Task: estimate the DFT-r2SCAN result for a copper–silicon defect pair (CuGa–SiGa) in ZB gallium arsenide (defect charge -1, Cs point symmetry).
Answer: mean Si–As distance over 4 neighbors of the defect Si atom in a 64-site cell with one k-point 2.399 Å and net spin magnetic moment 0 Bohr magnetons